First-principles data

Formula & Symmetry & System & Method & Remark & Result \\
\hline
CrCs2I6Li & P-3m1 & neutral Cs vacancy defect, 30-atom cell & DD-r2SCANH & - & net spin moment of the cell 10 μB; largest spin moment on one atom 3.301 μB \\
Rb2RhCo2S4 & Fmmm & - & r²SCAN & - & lattice constant a 5.755 Å; lattice constant b 10.12 Å; lattice constant c 14.04 Å; density 4.225 g/cm³; mean distance to the nearest neighbour 2.483 Å; shortest distance between two atoms 2.212 Å \\
Al8GaInN4P6 & Cm & - & r²SCAN & doubtful: so small a gap may close between the k-points & calculated band gap 0.1 eV \\
Ba2SrZn & P4/mmm & neutral Sr-on-Ba antisite, 32-atom cell, from the pure elements & r²SCAN & - & formation energy 0.1 eV \\